DFT results

formula; case; theory; remark; (2-/0) charge transition level below the CBM [eV]
interstitial O in amorphous In-Zn oxide (In:Zn = 1:5); mean over sites; r2SCAN; "a learned potential made the glass; not checked against measurements, and a related check on crystals missed; the RPA puts such levels lower in energy"; 0.56